DFT results

| Crystal | Space group | Method | CBM effective mass [m_0] |
|---|---|---|---|
| NaNiP3O9 | R3 | r2SCAN+U | 33.00 |